With optB88-vdW//rev-vdW-DF2, we obtain for MoO2Cl2(ads) on O-precovered Mo(110) with an O areal density of 6.2 × 10^14 cm⁻² (surface cell area 1.12 nm²) (remark: the same calculation in rev-vdW-DF2 missed its lab check on clean surfaces; the layer rearranges into a higher form than its reference, and a lower one may exist; an adsorbed state may be short-lived; it may split as it lands) an E_ads (negative if bound) of -3.84 eV and a change in adsorption energy relative to the clean surface (positive = weaker binding) of 1.11 eV.

With RPA@PBEsol//r2SCAN+rVV10, we obtain for HfCl4 adsorbed on α-quartz SiO2(0001) with 9.7 F per nm² (coverage 0.70 per nm², intact) (remark: not checked against measurements) an adsorption energy E_ads (negative = exothermic) of -0.29 eV.

Calculations on trimethylaluminum, Al(CH3)3, on Si(111) with a single H atop each top-layer Si (not dissociated, surface concentration 0.87E14 cm-2) with ωB97M-V//r2SCAN+rVV10 (remark: not checked against measurements; counts from the monomer, though the vapour can be largely dimers) yield an adsorption energy E_ads (negative = exothermic) of -0.45 eV.

With RPBE-D3//r2SCAN+rVV10, we obtain for O2 on the chlorinated monoclinic HfO2(-111) slab, terminal Cl at 2.3 nm⁻² and bridging Cl at 6.9 nm⁻² (not dissociated, surface concentration 0.76E14 cm-2) (remark: not checked against measurements) an adsorption energy E_ads (negative = exothermic) of -0.10 eV.

Calculations on NO adsorbed on Ru(0001) precovered with 1.9 (EtCp) per nm² (1.59 nm² cell) with RPBE//rev-vdW-DF2 (remark: the same calculation in rev-vdW-DF2 missed its lab check on clean surfaces) yield an E_ads (negative if bound) of -2.40 eV.

With optB88-vdW//rev-vdW-DF2, we obtain for single-atom Cl adsorbate on the mixed N+Ti termination of TiN(100) (remark: the same calculation in rev-vdW-DF2 missed its lab check) an E_ads (negative if bound) of -4.01 eV and a reaction energy of formation from gaseous HCl and gaseous H2 of -1.81 eV.

With rev-vdW-DF2//r2SCAN+rVV10, we obtain for atomic H adsorbed on chlorinated α-Al2O3(0001), with 5.1 terminal Cl and 5.1 bridging OH per nm² (θ = 0.73 nm⁻²) (remark: not checked against measurements) an adsorption energy E_ads (negative = exothermic) of -0.27 eV and an adsorption energy per half H2 molecule consumed, free H2 as reference of 2.16 eV.

With optB88-vdW//rev-vdW-DF2, we obtain for adsorbed SiHF3 on Ir(111) (remark: the same calculation in rev-vdW-DF2 missed its lab check) an E_ads (negative if bound) of -0.29 eV and a formation energy (gas-phase references: HF, SiH4, H2) of -4.36 eV.

Calculations on Me2AlCl adsorbed on the Ge(100)-(2×1) surface with each dimer atom capped by one Cl (not dissociated, surface concentration 0.78E14 cm-2) with RPA@PBEsol//r2SCAN+rVV10 (remark: not checked against measurements; counts from the monomer, though the vapour can be largely dimers; at best metastable, as a reacted form is lower in r2SCAN+rVV10) yield an adsorption energy E_ads (negative = exothermic) of -0.46 eV.